Computed values

Tl5I6 in C2/m, monoclinic
functional: r2SCAN+rVV10
mean Bader charge (Tl): 0.60 e
mean Bader charge (I): -0.50 e

Mg3FeAl8Si10O36 in C2
functional: r2SCAN+U
nearest neighbours (Si–O): 1.58 Å
nearest neighbours (Al–O): 1.71 Å
nearest neighbours (Mg–O): 2.09 Å
nearest neighbours (Fe–O): 2.14 Å